{"compound": "MgIn2Cl4", "space_group": "C2/m", "method": "r2SCAN+rVV10", "cell volume per atom [Å³/atom]": 26.0}
{"compound": "Fr2CuAgO4", "space_group": "Amm2", "method": "r2SCAN meta-GGA", "cell volume per atom [Å³/atom]": 24.3}
{"compound": "AlBAs2", "space_group": "R3m", "system": "at 20 GPa", "method": "r2SCAN+D3(BJ)", "cell volume per atom [Å³/atom]": 15.4}
{"compound": "Na4Zn", "space_group": "I4/mmm", "method": "PET-OMAD-S (machine-learned potential)", "cell volume per atom [Å³/atom]": 30.3}
{"compound": "Lu2SbTe", "space_group": "C2/m", "method": "GAM", "cell volume per atom [Å³/atom]": 29.4}
{"compound": "SnGe3", "space_group": "R-3m", "system": "+1% uniaxial strain along [11-20]", "method": "GFN1-xTB (tight binding)", "cell volume per atom [Å³/atom]": 26.4}
{"compound": "Mg2AuGaSe4", "space_group": "I-42m", "system": "at 4 GPa", "method": "MN15", "cell volume per atom [Å³/atom]": 23.8}
{"compound": "ordered CaSe0.8Te0.2", "space_group": "Immm", "method": "PET-OMat-S+D3(BJ) (machine-learned potential)", "cell volume per atom [Å³/atom]": 26.5}
{"compound": "In3GaP3As", "space_group": "Amm2", "method": "DFT (PBEsol)", "cell volume per atom [Å³/atom]": 24.7}
{"compound": "AlIn3Si2S2", "space_group": "C2", "method": "mBEEF", "cell volume per atom [Å³/atom]": 25.9}
{"compound": "NbCo3Al2", "space_group": "P4/mmm", "system": "at 10 GPa", "method": "DFT (PBEsol)", "cell volume per atom [Å³/atom]": 11.5}
{"compound": "NbPtCu4", "space_group": "F-43m", "system": "+0.8% biaxial strain in the (110) plane", "method": "r2SCAN meta-GGA", "cell volume per atom [Å³/atom]": 13.0}